ilmenite-type NiMnO3 [R-3] by r2SCAN -> shear modulus 112 GPa, Young's modulus 287 GPa
Li2FeCuAs2 [R3m] by r2SCAN -> shear modulus 35 GPa, Young's modulus 89 GPa
Nb₂V₁₀Au₃Hg [Pmmm] by r2SCAN -> shear modulus 75 GPa, Young's modulus 193 GPa
CuAl₂PN₄ [Pnma] by r2SCAN -> shear modulus 104 GPa, Young's modulus 268 GPa
Ru3O8 [P21/c] by r2SCAN -> shear modulus 98 GPa, Young's modulus 238 GPa
Mn₄RhSiB₂ [I4/mcm] by r2SCAN -> shear modulus 107 GPa, Young's modulus 256 GPa
Co₁₆Ni₈Au₃ [P3̄m1] by r2SCAN -> shear modulus 55 GPa, Young's modulus 151 GPa
Cu₅Ti₅Ta₄NbO₂₅ [C2/m] by r2SCAN -> shear modulus 23 GPa, Young's modulus 64 GPa
FeAl₃N₄ [P3m1] by r2SCAN -> shear modulus 109 GPa, Young's modulus 278 GPa
Y₂V₂O₇ [Fd3̄m] by r²SCAN+U -> shear modulus 97 GPa, Young's modulus 253 GPa
MgScTi₃V₃N₈ [R3̄m] by r2SCAN -> shear modulus 193 GPa, Young's modulus 460 GPa
Mn₂VI₆ [Pnnm] by r²SCAN+U+rVV10 -> shear modulus 13 GPa, Young's modulus 34 GPa
TcNi₂B₂ [Pmmn] by r2SCAN -> shear modulus 113.9 GPa, Young's modulus 303 GPa
Tb₆CrSbTe [P6̄] by r2SCAN -> shear modulus 30 GPa, Young's modulus 76 GPa
CaPb₂SnTe₄ [P4/mmm] by r²SCAN+rVV10 -> shear modulus 27 GPa, Young's modulus 67 GPa
SrNi₂O₄ [P1̄] by r²SCAN+U -> shear modulus 43 GPa, Young's modulus 115 GPa
AgBS₂ [I4̄2d] by r2SCAN -> shear modulus 26 GPa, Young's modulus 73 GPa
Ti2Mn3Si [R-3m] by r2SCAN -> shear modulus 109 GPa, Young's modulus 247 GPa
Mn₂FeRu [I4/mmm] by r2SCAN -> shear modulus 67 GPa, Young's modulus 170 GPa
LiMgH₃ [R3̄] by r2SCAN -> shear modulus 29 GPa, Young's modulus 70 GPa
Mn₅Ge₃C [P6₃/mcm] by r2SCAN -> shear modulus 75 GPa, Young's modulus 186 GPa
NaRuAlH₆ [F4̄3m] by r2SCAN -> shear modulus 60 GPa, Young's modulus 144 GPa
ScZr₅O₉Se₂F [Pmm2] by r2SCAN -> shear modulus 52 GPa, Young's modulus 128 GPa
Co3Ga [P4/mmm] by r2SCAN -> shear modulus 94 GPa, Young's modulus 240 GPa
CoNiIr₂ [I4̄m2] by r2SCAN -> shear modulus 148 GPa, Young's modulus 379 GPa
Fe₇IrO₁₂ [R3] by r²SCAN+U -> shear modulus 83 GPa, Young's modulus 221 GPa
CuFeRh₂O₅ [P6₃/mmc] by r²SCAN+U -> shear modulus 56 GPa, Young's modulus 154 GPa
SiB₂₀P₂₀ [I4̄m2] by r2SCAN -> shear modulus 169 GPa, Young's modulus 379 GPa
NaAlTe₂ [C2/c] by r2SCAN -> shear modulus 10.2 GPa, Young's modulus 25.6 GPa
HgGaTe₂ [R3̄m] by r2SCAN -> shear modulus 23 GPa, Young's modulus 61 GPa
cubic perovskite caesium germanium iodide by r2SCAN -> shear modulus 13 GPa, Young's modulus 32 GPa
S [R-3] by r²SCAN+D4 -> shear modulus 8 GPa, Young's modulus 20 GPa; vs observed: S (Fddd): Young's modulus = 19.5 GPa; S (orthorhombic, Fddd): shear modulus = 5.3 GPa (single crystal, 298 K, isotropic aggregate value)